With hybrid DFT (HSE06), we obtain for V_In–3H complex near the interface of a-HfO2 on a-In2O3 (depth in a-In2O3 = 3.0 Å, relative to interface 1) (remark: one site in one model; this method missed its lab check) an isotropic part of the 17O hyperfine tensor at the atom with the largest spin, charge state +3 of -31.2 MHz.
With hybrid DFT (HSE06), we obtain for O_i near the a-HfO2/a-Al2O3 interface (1.8 Å deep in the a-HfO2 layer measured from interface 1, with bonds to 2 Al and 1 O when charged +2, and to 4 Al when charged -2) (remark: one site in one model; its depth differs with its charge; this method missed its lab check) an isotropic part of the 17O hyperfine tensor at the atom with the largest spin, charge state +1 of -56.9 MHz.